ScInGa2O6 (space group #164)
functional: PBEsol
ΔEf: -2.27 eV/atom

Li2NbOsO6 (space group #148)
functional: PBE
remark: doubtful: it includes the strain energy of another functional's geometry
ΔEf: -1.93 eV/atom

La2Pd2ZnSn (space group #7)
functional: r²SCAN
ΔEf: -0.78 eV/atom

TaNb2P3 (space group #8), Cm configuration, 42% heteroatomic pairs
functional: PBEsol
ΔEf: -1.09 eV/atom

L12 trinickel silicide
functional: PBE
ΔEf: -0.47 eV/atom
expt.: formation enthalpy = -149 kJ/mol (298 K)

Zr3Ta3Sn4 (space group #38)
functional: rev-vdW-DF2
remark: doubtful: it includes the strain energy of another functional's geometry
ΔEf: -0.13 eV/atom

beta-silver bismuth diselenide
functional: LDA
ΔEf: -0.22 eV/atom
expt.: AgBiSe2 (P-3m1): formation enthalpy = -94.1 kJ/mol (298 K, EMF)

YScN2 (space group #12)
functional: PET-OMAD-S (machine-learned potential)
ΔEf: -1.93 eV/atom

V2Ni3P2O14 (space group #2)
functional: PBE+U
ΔEf: -2.01 eV/atom

Ti3AlC2 (space group P63/mmc)
functional: r2SCAN+rVV10
remark: doubtful: it includes the strain energy of another functional's geometry
ΔEf: -0.91 eV/atom

CuSb4 (space group #68)
functional: LDA
ΔEf: 0.17 eV/atom

CdSiS2 (space group #187)
functional: rev-vdW-DF2
ΔEf: -0.26 eV/atom

VMnO3 (space group #155)
functional: PBE
remark: doubtful: it includes the strain energy of another functional's geometry
ΔEf: -1.97 eV/atom

lanthanum disilicide (LaSi2) (space group #191)
functional: PET-OMat-S (machine-learned potential)
ΔEf: -0.65 eV/atom
expt.: LaSi2 (I41/amd): formation enthalpy = -44.4 kcal/mol (298 K)

Ge3C (space group #186)
functional: r²SCAN
remark: doubtful: it includes the strain energy of another functional's geometry
ΔEf: 0.57 eV/atom

Au2Cu2InAg (space group I4mm)
functional: PBE
ΔEf: 0.03 eV/atom

Sr2ZnReO6 (space group #225)
functional: PBEsol
ΔEf: -2.39 eV/atom

GeSi5 (space group #156)
functional: SCAN
remark: doubtful: it includes the strain energy of another functional's geometry
ΔEf: 0.01 eV/atom

MnTaC2 (space group #38)
functional: r²SCAN
remark: doubtful: it includes the strain energy of another functional's geometry
ΔEf: 0.56 eV/atom

Ta2WN3 (space group #143)
functional: PW91
remark: doubtful: it includes the strain energy of another functional's geometry
ΔEf: -0.83 eV/atom

GeSiS2Se2 (space group P1), P1 order with 58% unlike pairs
functional: LDA
ΔEf: -0.43 eV/atom

B2NSb (space group P3m1)
functional: LDA
ΔEf: 0.63 eV/atom

ScTaInC (space group #186)
functional: PBEsol
ΔEf: -0.63 eV/atom

tantalum monophosphide (TaP) (space group #187)
functional: LDA
remark: doubtful: it includes the strain energy of another functional's geometry
ΔEf: -1.02 eV/atom